Computed values

optB88-vdW//rev-vdW-DF2 gives the *BHOCH(CH2N(CH3)2)(CH3) → *dmap + *BH step on nickel (111) (dmap: 1-dimethylamino-2-propoxide) (remark: the same calculation in rev-vdW-DF2 missed its lab check) a transition-state energy relative to the adsorbed reactant of 1.31 eV.
r2SCAN predicts that a Zn atom (bonded to 4 O; 2.59 Å from the defect) at interstitial H (charge -1; as a hydroxyl; nearest metals Ga at 2.5 Å, Ga at 2.5 Å, Zn at 2.5 Å, Zn at 2.6 Å and Zn at 2.8 Å) in amorphous Ga-Zn oxide (Ga:Zn = 1:1) (remark: not checked against measurements; a learned potential made the glass; metals trap two of the electrons, and in HSE06 such forms are almost never as stable as charge +1; without the cell's charged background, about 0.2 eV higher per unit of positive charge; with the core hole its sign may differ) has a Zn 1s BE shift (initial state only) vs. mean Zn BE of the defect-free film of -0.47 eV and an initial-state Zn 1s core-level binding energy shift relative to the same atom in the defect-free structure of -0.77 eV.
RPBE gives atomic N adsorbed on Ir(111), with a quarter layer of O in fcc hollows (2×2) (coverage 0.98 per nm²) a shortest N(adsorbate)-Ir(surface) bond length of 1.93 angstrom.
RPBE//r2SCAN+rVV10 predicts that the removal of one surface atom as GeF2(g) on F/Ge(100), coverage 4.7 F nm⁻², adsorbed on the clean p(2×2) buckled-dimer reconstruction (in-plane supercell area: 1.28 nm2) (remark: not checked against measurements; an upper bound) has a lowest-energy removal cost among the sites examined, any ligands taken off the surface of 1.57 eV.